Pt3CoSiGe3 [Pm] | PET-OMat-S (machine-learned potential) | E_f: -0.5 eV atom⁻¹